Computed values

Crystal	Symmetry	System	Method	m_Hf at the TS [μ_B]	Saddle-point relaxation volume [Å³]	Closest Hf-Al contact in the saddle-point configuration [Å]	Closest Hf-Ti contact in the saddle-point configuration [Å]
TiAl3	I4/mmm	Hf migration by the vacancy mechanism, on Al's site, paired with a vacancy of Al	DFT-r2SCAN	0.17	7.0	2.76	2.82